NiHg3 (space group Pm-3m) by LDA (VWN) -> DOS within ~0.2 eV of E_F 0.509 states/eV per atom, mean Fermi velocity ⟨v_F⟩ 6.889 10⁵ m/s
V7Fe (space group I4/mmm) by LDA (VWN) -> DOS within ~0.2 eV of E_F 1.117 states/eV per atom
Hf2Pd3Si4 (space group P-3m1) by r2SCAN meta-GGA -> DOS within ~0.2 eV of E_F 0.404 states/eV per atom
V3GeN (space group Cmcm), +3.6% equibiaxial strain in (001) by DFT (PBEsol) -> DOS within ~0.2 eV of E_F 0.797 states/eV per atom, E_strained − E_unstrained 24.38 meV per atom, mean in-plane normal stress in the tension-positive convention 9.235 GPa
Cr2Ir3Cu (space group P4/mmm) by DFT (PBEsol) -> DOS within ~0.2 eV of E_F 0.910 states/eV per atom
Mn2Rh3Sb (space group P-3m1), -3% equibiaxial strain in (0001) by r2SCAN meta-GGA -> DOS within ~0.2 eV of E_F 0.284 states/eV per atom, degree of spin polarisation around E_F 54.87 %, maximum site-projected spin moment 3.976 μ_B, E_strained − E_unstrained 32.42 meV per atom, mean in-plane normal stress in the tension-positive convention -11.84 GPa
MnMoP2 (space group P63/mmc) by r²SCAN-L -> DOS within ~0.2 eV of E_F 0.517 states/eV per atom, degree of spin polarisation around E_F -15.21 %, maximum site-projected spin moment 2.250 μ_B
CaAg2Si2 (space group I4/mmm), -2.4% equibiaxial strain in (100) by r²SCAN+rVV10 -> DOS within ~0.2 eV of E_F 0.260 states/eV per atom, E_strained − E_unstrained 13.15 meV per atom, mean in-plane normal stress in the tension-positive convention -4.842 GPa